When Fe_Al at the (111) intrinsic stacking fault in Al (aluminum) in Fm3̄m, #225 is calculated with r2SCAN meta-GGA, the nearest-neighbour distance of Fe at the site closest to the fault plane is 2.771 Å, the distance between Fe and its closest neighboring atom, far from the fault is 2.756 Å and the defect relaxation volume away from the fault, in the bulk-like region is -7.3 Å3.
We ran r2SCAN meta-GGA on Fe dopant on the Si lattice site at the Shockley partial with 90° between its line and Burgers vector in Si (silicon) in Fd3̄m, #227 (Burgers vector 1/6⟨112⟩, line along ⟨110⟩, glide plane (111), core structure: glide set, with the double-period reconstruction, one defect per 15.4 Å of line) and found that its shortest interatomic distance to Fe at the core in charge state -1 is 2.31 Å, its Loewdin partial charge of the iron atom at the dislocation core, for overall defect charge -1 is 0.76 e, its Hirshfeld magnetic moment of Fe at the dislocation core in charge state -1 is 2.68 Bohr magnetons, its separation between the most favourable binding site and the centre of the dislocation core in charge state -1 is 0.7 Å and its excess Voronoi volume of its most stable site in the clean dislocation core, for charge state -1 is 2.2 %.
We ran RPBE on Fe on Co's site at the prismatic ⟨a⟩ edge dislocation in Co in P63/mmc (Burgers vector 1/3⟨11-20⟩, line along [0001], glide plane (1-100), one defect per 8.2 Å of line) and found that its bulk value of the shortest Fe bond length is 2.52 Å, its q_Löwdin(Fe), bulk is 0.27 e and its Hirshfeld magnetic moment of Fe in the bulk is 2.57 Bohr magnetons.
When Fe on Cu's site at the 1/2⟨110⟩ edge dislocation in Cu in Fm-3m (Burgers vector 1/2⟨110⟩, line along ⟨112⟩, glide plane (111), one defect per 8.7 Å of line) is calculated with DFT (PBEsol), the distance between Fe and its closest neighboring atom at the core is 2.49 Å, the Loewdin partial charge of the iron atom at the dislocation core is 0.15 e, the m_Hirshfeld(Fe) at the dislocation core is 2.63 Bohr magnetons, the separation between the most favourable binding site and the centre of the dislocation core is 5.2 Å and the ΔV/V (Voronoi) of its most favorable site in the clean core is 3.7 %.